DFT results

HgZn5S4Te2 [R3]; DFT-PBEsol; θ<sub>D</sub> from elastic constants 257.9 K
NaLaSe<sub>2</sub> (sodium lanthanum selenide) [P-3m1, #164]; DFT-PBEsol; θ<sub>D</sub> from elastic constants 207.3 K
Ti<sub>2</sub>MoAl intermetallic [P4/mmm, #123]; DFT-PBEsol; θ<sub>D</sub> from elastic constants 441.8 K
Si<sub>3</sub>CO<sub>8</sub> [C2, #5]; DFT-PBEsol; θ<sub>D</sub> from elastic constants 461.8 K
La<sub>2</sub>Fe<sub>2</sub>Al<sub>2</sub>C (lanthanum iron aluminum carbide) [C2/m, #12]; DFT-PBEsol; θ<sub>D</sub> from elastic constants 296.1 K
SnGe2SiSe8 [P-4]; DFT-PBEsol; θ<sub>D</sub> from elastic constants 167.3 K
CsTaTeO6 [P312]; DFT-PBEsol; θ<sub>D</sub> from elastic constants 251.8 K
InAl<sub>4</sub>P<sub>3</sub>N<sub>2</sub> [R3m, #160]; DFT-PBEsol; θ<sub>D</sub> from elastic constants 463.9 K
Ba3HfZrTiO9 [P3m1]; DFT-PBEsol; θ<sub>D</sub> from elastic constants 531.8 K
TiVW intermetallic [I4mm, #107]; DFT-PBEsol; θ<sub>D</sub> from elastic constants 273.9 K
VMoPt4 [Pmmm]; DFT-PBEsol; θ<sub>D</sub> from elastic constants 388.9 K
FrAuS [Cmcm]; DFT-PBEsol; θ<sub>D</sub> from elastic constants 84.21 K
ZrAlC2 [P4/mmm]; DFT-PBEsol; θ<sub>D</sub> from elastic constants 671.5 K
AgTaTe<sub>3</sub> (silver tantalum telluride) [Cmcm, #63]; DFT-PBEsol; θ<sub>D</sub> from elastic constants 211.1 K
TiAl<sub>2</sub>Si (titanium aluminum silicide) [I4/mmm, #139]; DFT-HSE06; θ<sub>D</sub> from elastic constants 687.3 K
RuPdGa<sub>2</sub> intermetallic [Fm-3m, #225]; DFT-PBEsol; θ<sub>D</sub> from elastic constants 332.0 K
Y3Tl3S3TeSe2 [Cm]; MACE-MPA-0 (machine-learned potential); θ<sub>D</sub> from elastic constants 176.2 K
Y<sub>2</sub>ZnAl intermetallic [P4/mmm, #123]; DFT-PBEsol; θ<sub>D</sub> from elastic constants 335.7 K
LaHfBiO<sub>6</sub> (lanthanum hafnium bismuth oxide) [P312, #149]; DFT-PBEsol; θ<sub>D</sub> from elastic constants 339.1 K
SrVP<sub>2</sub>O<sub>8</sub> [C2/m, #12]; DFT-PBEsol; θ<sub>D</sub> from elastic constants 522.5 K
ZrSn<sub>3</sub>S<sub>6</sub>Se<sub>2</sub> [C2/m, #12]; DFT-PBEsol; θ<sub>D</sub> from elastic constants 255.6 K
MnFe<sub>2</sub>Ru intermetallic [I4/mmm, #139]; DFT-r2SCAN; θ<sub>D</sub> from elastic constants 584.4 K
Pb<sub>2</sub>CdSSe<sub>2</sub> [P-3m1, #164]; DFT-PBEsol; θ<sub>D</sub> from elastic constants 201.4 K
TiSi2C3 [P63mc]; SOGGA11; θ<sub>D</sub> from elastic constants 590.1 K
GeTiO4 [Cmmm]; DFT-PBEsol; θ<sub>D</sub> from elastic constants 750.1 K
Nb<sub>3</sub>W intermetallic [Fm-3m, #225]; SOGGA; θ<sub>D</sub> from elastic constants 284.2 K
CsCdP (cesium cadmium phosphide) [P4/nmm, #129]; DFT-PBEsol; θ<sub>D</sub> from elastic constants 187.7 K
Ru<sub>2</sub>CuAl<sub>3</sub> intermetallic [Cmmm, #65]; DFT-HSE06; θ<sub>D</sub> from elastic constants 559.4 K
CaLa2Ir [R-3m]; DFT-HSE06; θ<sub>D</sub> from elastic constants 141.5 K
ordered Mg<sub>0.5</sub>Hg<sub>0.5</sub>O [C2/c, #15]; AM05; θ<sub>D</sub> from elastic constants 292.2 K
Li<sub>2</sub>YScSe<sub>4</sub> (lithium yttrium scandium selenide) [P2/m, #10]; DFT-PBEsol; θ<sub>D</sub> from elastic constants 308.6 K
Zr<sub>4</sub>Pt<sub>3</sub>NiGe<sub>4</sub> (zirconium platinum nickel germanide) [R3m, #160]; DFT-PBEsol; θ<sub>D</sub> from elastic constants 332.5 K